Computed values

At the r2SCAN level, Ga$_{7}$TcSi$_{8}$O$_{28}$ (P1) shows a heat of formation of -2.4 eV atom⁻¹.
At the r2SCAN level, LaMgGe (Cmcm) shows a heat of formation of -0.4 eV atom⁻¹.
According to r2SCAN+rVV10, InPt$_2$P (P$\bar{4}$m2) has a heat of formation of -0.3 eV atom⁻¹.
At the r2SCAN+rVV10 level, CdI2-type HfTe$_2$ (spin-unpolarized) shows a heat of formation of -1.0 eV atom⁻¹.
At the HSE06+D3 level, ordered W$_{0.5}$Mo$_{0.5}$Se$_2$ (Pmma) shows a heat of formation of -0.7 eV atom⁻¹.
According to r2SCAN, In$_3$Zn$_7$Au$_{15}$Mg$_3$ (R3) has a heat of formation of -0.3 eV atom⁻¹.
According to PBEsol, Ga$_2$BeSiN$_4$ (I$\bar{4}$) has a heat of formation of -0.9 eV atom⁻¹.
At the r2SCAN level, In$_2$Zr$_6$C$_5$ (R$\bar{3}$m) (spin-unpolarized) shows a heat of formation of -0.9 eV atom⁻¹.
According to r2SCAN+rVV10, NaSiB$_3$O$_7$ (P2$_1$) has a heat of formation of -2.6 eV atom⁻¹.
According to r2SCAN+rVV10, emplectite (CuBiS$_2$) has a heat of formation of -0.4 eV atom⁻¹. When it is measured, the formation enthalpy is -138.2 kJ/mol, or -0.3581 eV/atom (298 K, EMF).
At the r2SCAN+rVV10 level, TaBiCs$_5$O$_3$ (Cmc2$_1$) shows a heat of formation of -1.5 eV atom⁻¹.
According to r2SCAN, GaRh$_4$NbMg$_4$ (Cmmm) has a heat of formation of -0.6 eV atom⁻¹.
According to r2SCAN, RuSb$_2$O$_6$ (P4$_2$/mnm) has a heat of formation of -1.3 eV atom⁻¹.
At the r2SCAN+rVV10 level, Al$_2$PdBr$_8$ (C2/m) shows a heat of formation of -1.0 eV atom⁻¹.
At the r2SCAN level, Pd$_6$Sr$_2$Si (Fm$\bar{3}$m) shows a heat of formation of -0.7 eV atom⁻¹.
According to r2SCAN, LiNiSn (P21/m) has a heat of formation of -0.3 eV atom⁻¹.